## titanium trisulfide (TiS3), neutral vacancy on the sulfur sublattice (4-fold site) in a sheet, S-rich limit, 32-atom supercell
PBEsol results
remark: doubtful
E_f: 2.59 eV

## Ta2NbC3 (space group P-3m1), (10-10) surface, 8.2 Å film
rev-vdW-DF2 results
remark: doubtful: it includes the strain energy of another functional's geometry
surface energy per unit area: 3.77 J m⁻²

## cubic LaFe4P12 (space group Im-3), selenium incorporated on the phosphorus sublattice, 1 of 24 replaced
LDA results
remark: doubtful: it includes the strain energy of another functional's geometry
energy of substitution: 0.13 eV

## orthorhombic Nb2W3(010) slab (space group Fmmm), film thickness 9.1 Å
PBE results
workfunction: 4.58 eV

## tetragonal barium disilicide (BaSi2) (space group I41/amd)
PBEsol results
DOS within ~0.4 eV of E_F: 0.318 states/eV per atom

## β-zirconium nitride chloride, isolated sheet, 1L
r²SCAN results
IP: 6.94 eV

## trigonal ordered Mg0.375Cd0.125Zn0.5O (space group P3m1)
MACE-MPA-0 (machine-learned potential) results
elastic stiffness coefficient c44: 33.11 GPa
maximum zone-centre phonon frequency ω_max of the modelled cell: 536.3 1/cm
mixing enthalpy with respect to P3m1 CdZnO2 and P3m1 MgZnO2: 1.481 meV/atom
Poisson's ratio (Voigt–Reuss–Hill average): 0.356
longitudinal sound velocity v_l (polycrystalline): 5.894 km/s
polycrystalline shear wave velocity: 2.783 km/s

## rhombohedral Co3NiPd4 (space group R-3m)
EAM (force field) results
G_VRH: 59.90 GPa
Hill Young's modulus E_H: 162.0 GPa
elastic stiffness coefficient c11: 279.9 GPa
elastic stiffness coefficient c12: 141.2 GPa
elastic stiffness coefficient c13: 124.8 GPa
elastic stiffness coefficient c33: 298.9 GPa

## hexagonal silver iodate (AgIO3) (space group P63), tungsten incorporated on the iodine sublattice, doped with 16.7% tungsten
PBE results
total spin magnetic moment of the cell: 0.971 μB
largest atomic spin magnetic moment: 0.054 μB

## rhombohedral BiSbTe3 (space group R3m), isolated sheet, 2 ML
PBE+D3(BJ) results
remark: doubtful
IP: 4.78 eV

## orthorhombic MnFe3Co2Ni10 (space group Pmm2), far configuration
r²SCAN results
DOS within ~0.4 eV of E_F: 0.549 states/eV per atom
spin polarisation in the vicinity of the Fermi level: -45.20 %
total spin magnetic moment of the cell: 22.7 μB
largest atomic spin magnetic moment: 3.360 μB

## Ba2CdAs2 (space group Cmc21), (100) surface, 4.6 Å film
WC results
IP: 2.53 eV